We ran r2SCAN with HSE06 band edges on Cu substituting for Zn in ordered Mg0.5Zn0.5O [Pmc21] (chemically ordered alloy, growth conditions giving the lowest formation energy, Δμ(Cu) = 0 eV, Δμ(Zn) = -1.71 eV with respect to elemental Cu and Zn) (remark: the host itself is unstable; the chemical potentials are unsure; not checked against measurements) and found that its defect formation energy at the valence band maximum (q = +1) is -0.32 eV, its defect formation energy at the valence band maximum (q = 0) is 0.89 eV, its defect formation energy at the valence band maximum (q = -1) is 4.13 eV and its formation energy with the Fermi level at midgap is 0.89 eV. When interstitial Ta in As2Se3 [C2/m] (in the growth that favours it most, with chemical potentials relative to the elements of -2.43 eV for Ta) is calculated with r2SCAN+rVV10 with HSE06 band edges (remark: a lower state may be missing; the guest may have taken a host atom's site; an unsure finite-size correction; not checked against measurements), the defect formation energy at the valence band maximum (q = +5) is 0.36 eV. When Zn on In's site in InAl3As4 [P-43m] (an ordered alloy, in the growth that favours it most, with chemical potentials relative to the elements of -0.22 eV for Zn and -0.56 eV for In) is calculated with r2SCAN with HSE06 band edges (remark: not checked against measurements), the defect formation energy at the valence band maximum (q = -1) is 0.93 eV and the formation energy with the Fermi level at midgap is -0.14 eV. We ran r2SCAN+rVV10 with HSE06 band edges on Gd substituting for Cd in wurtzite CdS [P63mc] (under the most favourable growth conditions for the dopant, Δμ_Gd = -3.68 eV and Δμ_Cd = 0 eV relative to the elemental phases) (remark: the guest's 4f shell is frozen; not checked against measurements) and found that its defect formation energy at the valence band maximum (q = +1) is -0.75 eV and its formation energy with the Fermi level at midgap is 0.36 eV. When Ir on Y's site in rhombohedral YOF [R-3m] (in the growth that favours it most, with chemical potentials relative to the elements of 0 eV for Ir and -7.77 eV for Y) is calculated with r2SCAN with HSE06 band edges (remark: not checked against measurements), the defect formation energy at the valence band maximum (q = +3) is -2.48 eV, the defect formation energy at the valence band maximum (q = +2) is -1.59 eV, the defect formation energy at the valence band maximum (q = +1) is 0.75 eV, the defect formation energy at the valence band maximum (q = 0) is 3.29 eV, the defect formation energy at the valence band maximum (q = -1) is 6.41 eV and the defect formation energy at the valence band maximum (q = -2) is 10.24 eV. We ran r2SCAN+rVV10 with HSE06 band edges on a Cl interstitial defect in ordered AlSb0.75As0.25 [P-43m] (ordered alloy, at the chemical-potential limit that minimizes the defect formation energy, μ_Cl = -2.31 eV referenced to the element) (remark: a lower state may be missing; not checked against measurements) and found that its defect formation energy at the valence band maximum (q = +1) is 2.23 eV, its defect formation energy at the valence band maximum (q = 0) is 3.02 eV, its defect formation energy at the valence band maximum (q = -1) is 3.34 eV and its formation energy with the Fermi level at midgap is 2.63 eV. We ran r2SCAN+rVV10 with HSE06 band edges on a Ni interstitial defect in GaSb (at the chemical-potential limit giving the lowest formation energy, Δμ(Ni) = -0.53 eV (elemental reference)) (remark: an unsure finite-size correction; a lower state may be missing; not checked against measurements) and found that its defect formation energy at the valence band maximum (q = -1) is 3.46 eV and its defect formation energy at the valence band maximum (q = -2) is 4.58 eV. When an Ar interstitial defect in 1T-HfS2 (at the chemical-potential limit giving the lowest formation energy, Δμ(Ar) = 0 eV (elemental reference)) is calculated with r2SCAN+rVV10 with HSE06 band edges (remark: a lower state may be missing; not converged with the cell's size; not checked against measurements), the defect formation energy at the valence band maximum (q = +2) is 2.31 eV, the defect formation energy at the valence band maximum (q = 0) is 2.91 eV and the formation energy with the Fermi level at midgap is 2.91 eV. We ran r2SCAN with HSE06 band edges on Bi substituting for Zn in ordered ZnSe0.25S0.75 [P-43m] (chemically ordered alloy, growth conditions giving the lowest formation energy, Δμ(Bi) = 0 eV, Δμ(Zn) = -0.99 eV with respect to elemental Bi and Zn) (remark: not converged with the cell's size; an unsure finite-size correction; not checked against measurements) and found that its defect formation energy at the valence band maximum (q = +3) is 0.81 eV. When Nb on Zn's site in zinc-blende ZnS [F-43m] (in the growth that favours it most, with chemical potentials relative to the elements of -0.54 eV for Nb and -0.09 eV for Zn) is calculated with r2SCAN with HSE06 band edges (remark: not checked against measurements), the defect formation energy at the valence band maximum (q = +2) is -0.67 eV, the defect formation energy at the valence band maximum (q = +1) is 0.15 eV, the defect formation energy at the valence band maximum (q = 0) is 2.88 eV, the defect formation energy at the valence band maximum (q = -1) is 7.04 eV and the formation energy with the Fermi level at midgap is 1.84 eV. When a K interstitial defect in trigonal Te [P3121] (at the chemical-potential limit giving the lowest formation energy, Δμ(K) = -2.17 eV (elemental reference)) is calculated with r2SCAN+rVV10 with HSE06 band edges (remark: an unsure finite-size correction; a lower state may be missing; not converged with the cell's size; not checked against measurements), the defect formation energy at the valence band maximum (q = +1) is 1.59 eV and the formation energy with the Fermi level at midgap is 1.90 eV. We ran r2SCAN with HSE06 band edges on Ni substituting for Ti in tetragonal O3PbTi (under the most favourable growth conditions for the dopant, Δμ_Ni = -1.31 eV and Δμ_Ti = -8.05 eV relative to the elemental phases) (remark: a lower state may be missing; not checked against measurements) and found that its defect formation energy at the valence band maximum (q = -3) is 6.25 eV and its defect formation energy at the valence band maximum (q = -4) is 9.25 eV. We ran HSE06 on Se substituting for O in O4SiZr [I41/amd] (Δμi = 0 for all elements, relative to the elemental phases) (remark: an unsure finite-size correction; not checked against measurements) and found that its defect formation energy at the valence band maximum (q = +6) is -3.90 eV. When Ge substituting for Al in ordered AlSb0.5As0.5 [P-4m2] (chemically ordered alloy, growth conditions giving the lowest formation energy, Δμ(Ge) = 0 eV, Δμ(Al) = -0.48 eV with respect to elemental Ge and Al) is calculated with r2SCAN+rVV10 with HSE06 band edges (remark: not checked against measurements), the defect formation energy at the valence band maximum (q = +1) is 0.01 eV, the defect formation energy at the valence band maximum (q = -1) is 2.71 eV and the formation energy with the Fermi level at midgap is 0.68 eV. We ran r2SCAN with HSE06 band edges on Rh substituting for Ti in tausonite (O3SrTi) (under the most favourable growth conditions for the dopant, Δμ_Rh = -0.58 eV and Δμ_Ti = -8.49 eV relative to the elemental phases) (remark: a lower state may be missing; not checked against measurements) and found that its defect formation energy at the valence band maximum (q = +3) is -1.88 eV. When Au substituting for Li in ferroelectric LiO3Ta (under the most favourable growth conditions for the dopant, Δμ_Au = 0 eV and Δμ_Li = -3.31 eV relative to the elemental phases) is calculated with r2SCAN with HSE06 band edges (remark: an unsure finite-size correction; not checked against measurements), the defect formation energy at the valence band maximum (q = +4) is -5.72 eV. We ran r2SCAN+rVV10 with HSE06 band edges on a Mn interstitial defect in 3R-InSe (at the chemical-potential limit giving the lowest formation energy, Δμ(Mn) = -0.68 eV (elemental reference)) (remark: a lower state may be missing; not checked against measurements) and found that its defect formation energy at the valence band maximum (q = +2) is -0.11 eV, its defect formation energy at the valence band maximum (q = 0) is 1.95 eV, its defect formation energy at the valence band maximum (q = -1) is 3.42 eV and its formation energy with the Fermi level at midgap is 1.04 eV. When a Si interstitial defect in ordered AlSb0.125As0.875 [F-43m] (ordered alloy, at the chemical-potential limit that minimizes the defect formation energy, μ_Si = 0 eV referenced to the element) is calculated with r2SCAN with HSE06 band edges (remark: a lower state may be missing; not checked against measurements), the defect formation energy at the valence band maximum (q = +2) is 1.85 eV, the defect formation energy at the valence band maximum (q = +1) is 2.95 eV, the defect formation energy at the valence band maximum (q = 0) is 4.14 eV, the defect formation energy at the valence band maximum (q = -1) is 5.84 eV, the defect formation energy at the valence band maximum (q = -2) is 7.66 eV and the formation energy with the Fermi level at midgap is 3.50 eV. We ran r2SCAN with HSE06 band edges on a Cr interstitial defect in ordered Mg0.25Zn0.75Se [P-43m] (ordered alloy, at the chemical-potential limit that minimizes the defect formation energy, μ_Cr = 0 eV referenced to the element) (remark: a lower state may be missing; not checked against measurements) and found that its defect formation energy at the valence band maximum (q = +2) is -0.62 eV, its defect formation energy at the valence band maximum (q = +1) is 0.16 eV and its formation energy with the Fermi level at midgap is 1.48 eV. When Y substituting for Si in alpha-N4Si3 [P31c] (substituting at Wyckoff site 6c with 4 N around it at a mean 1.74 Å, best-case growth environment for doping, Y at -3.22 eV and Si at -1.6 eV versus their elemental reservoirs) is calculated with r2SCAN with HSE06 band edges (remark: not converged with the cell's size; an unsure finite-size correction; not checked against measurements), the defect formation energy at the valence band maximum (q = -3) is 17.79 eV, the defect formation energy at the valence band maximum (q = -4) is 24.28 eV and the defect formation energy at the valence band maximum (q = -5) is 30.18 eV. We ran r2SCAN with HSE06 band edges on Na substituting for Mg in ordered Mg0.125Zn0.875Se [F-43m] (chemically ordered alloy, growth conditions giving the lowest formation energy, Δμ(Na) = -1.96 eV, Δμ(Mg) = -2.9 eV with respect to elemental Na and Mg) (remark: not checked against measurements) and found that its defect formation energy at the valence band maximum (q = +1) is 1.86 eV, its defect formation energy at the valence band maximum (q = 0) is 1.38 eV, its defect formation energy at the valence band maximum (q = -1) is 1.92 eV and its formation energy with the Fermi level at midgap is 0.68 eV. We ran r2SCAN with HSE06 band edges on Rh substituting for Zr in ordered Hf0.5Zr0.5O2 [P-1] (chemically ordered alloy, growth conditions giving the lowest formation energy, Δμ(Rh) = -0.32 eV, Δμ(Zr) = -8.68 eV with respect to elemental Rh and Zr) (remark: an unsure finite-size correction; not checked against measurements) and found that its defect formation energy at the valence band maximum (q = -4) is 17.19 eV and its defect formation energy at the valence band maximum (q = -5) is 22.21 eV. When F on P's site in InAl3P4 [P-43m] (an ordered alloy, in the growth that favours it most, with chemical potentials relative to the elements of -4.92 eV for F and -0.76 eV for P) is calculated with r2SCAN with HSE06 band edges (remark: not checked against measurements), the defect formation energy at the valence band maximum (q = +2) is 0.86 eV, the defect formation energy at the valence band maximum (q = +1) is 1.88 eV, the defect formation energy at the valence band maximum (q = 0) is 2.65 eV and the formation energy with the Fermi level at midgap is 2.65 eV. When a Cr interstitial defect in ordered Mg0.75Cd0.25Te [P-43m] (ordered alloy, at the chemical-potential limit that minimizes the defect formation energy, μ_Cr = 0 eV referenced to the element) is calculated with r2SCAN+rVV10 with HSE06 band edges (remark: a lower state may be missing; not checked against measurements), the defect formation energy at the valence band maximum (q = +2) is -0.54 eV, the defect formation energy at the valence band maximum (q = +1) is -0.13 eV, the defect formation energy at the valence band maximum (q = 0) is 2.57 eV and the formation energy with the Fermi level at midgap is 1.24 eV.